Formula	Symmetry	System	Functional	Result
Tl2AgAsTe2	I-4m2	-	DFT (PBEsol)	density of states within about 0.2 eV of the Fermi level 0.156 states/eV per atom; shear modulus (Hill average) 13.43 GPa; Young's modulus (Hill average) 36.44 GPa; elastic constant C11 61.76 GPa; elastic constant C12 28.38 GPa; elastic constant C13 37.00 GPa
Pd2HfMg	Fm-3m	-	LAK	density of states within about 0.2 eV of the Fermi level 0.538 states/eV per atom; mean Fermi velocity 6.398 10⁵ m/s
ZnCu2V	P4/mmm	-	SCAN	density of states within about 0.2 eV of the Fermi level 0.678 states/eV per atom; mean Fermi velocity 4.532 10⁵ m/s
NiIr5	P4/mmm	(110) biaxial strain, ε = +2%	BEEF-vdW	density of states within about 0.2 eV of the Fermi level 1.224 states/eV per atom; energy relative to the unstrained cell 16.82 meV/atom; mean in-plane stress, positive in tension 9.271 GPa
PdGeSi	I4mm	-	r2SCAN meta-GGA	density of states within about 0.2 eV of the Fermi level 0.441 states/eV per atom; mean Fermi velocity 8.654 10⁵ m/s
InCaSe2	P4/mmm	-	SG4	density of states within about 0.2 eV of the Fermi level 0.279 states/eV per atom; mean Fermi velocity 7.496 10⁵ m/s
PdIrGe4	P4/mmm	-	BLYP	density of states within about 0.2 eV of the Fermi level 0.327 states/eV per atom
As3GaN4	P3m1	-	DFT (PBEsol)	density of states within about 0.2 eV of the Fermi level 0.158 states/eV per atom
Zr4CN3	R-3m	-	DFT (PBEsol)	density of states within about 0.2 eV of the Fermi level 0.299 states/eV per atom
MnYSi	P4/nmm	-	WC	density of states within about 0.2 eV of the Fermi level 0.775 states/eV per atom; spin polarisation near the Fermi level -41.85 %; largest spin moment on one atom 2.107 μB
AgAuCaSr	F-43m	-	WC	density of states within about 0.2 eV of the Fermi level 0.734 states/eV per atom; mean Fermi velocity 5.916 10⁵ m/s
Fe4Re	I4/mmm	-	r2SCAN meta-GGA	density of states within about 0.2 eV of the Fermi level 0.463 states/eV per atom; spin polarisation near the Fermi level 3.87 %; largest spin moment on one atom 2.769 μB
ScAu2Si2	I4/mmm	-	DFT (PBEsol)	density of states within about 0.2 eV of the Fermi level 0.271 states/eV per atom
V2ZrC	P6_3/mmc	-	SCAN+rVV10	density of states within about 0.2 eV of the Fermi level 1.225 states/eV per atom
ScZr2Al	P4/mmm	-	DFT-LDA	density of states within about 0.2 eV of the Fermi level 1.151 states/eV per atom; mean Fermi velocity 2.523 10⁵ m/s; shear modulus (Hill average) 42.00 GPa; Young's modulus (Hill average) 109.6 GPa; elastic constant C11 140.5 GPa; elastic constant C12 63.71 GPa
RhIrScSi2	I-4m2	-	AM05	density of states within about 0.2 eV of the Fermi level 0.388 states/eV per atom